Simulation summary

MnFeTi3O8 (Cm)
functional: MACE-MPA-0 (machine-learned potential)
remark: not the ground state
bulk modulus: 134 GPa

K2Zn3O4 (C2/c)
functional: hybrid DFT (HSE06)
computed widest gap near the Fermi level: 3.122 eV
computed gap between filled and empty levels: 3.122 eV

MgHfAs (Fmmm)
functional: DFT-PBEsol
elastic Debye temperature: 299.2 K

Sc2As2STe5, atomically thin sheet
functional: DFT (r2SCAN)
remark: doubtful
electron affinity: 4.5 eV